DFT results

compound & symmetry & method & remark & hole mass (harmonic mean over directions) [m_e] \\
\hline
Al3BInN5 & Cm, No. 8 & r²SCAN & doubtful & 1.009 \\